Computed values

| Crystal | Space group | Case | Method | Unrelaxed defect formation energy [eV] | Variation of the total magnetic moment [μB] |
|---|---|---|---|---|---|
| BiScO3 | Pnma | neutral O-site vacancy, 8d site (0.01, 0.65, 0.47), O-rich conditions | r²SCAN | 5.01 | 0.0 |
| Ni21Zn2B20 | I4/mmm | neutral B-site vacancy, boron-rich environment, lattice site 16n at (x, y, z) = (0, 0.3, 0.35) | r²SCAN | 1.10 | 0.0 |
| CaRh2Si2 | I4/mmm | neutral Rh-site vacancy, Rh-rich conditions | r²SCAN | 3.32 | 0.0 |
| EuZnGe | P63/mmc | neutral Zn vacancy, Zn-rich | r²SCAN | 1.36 | -1.6 |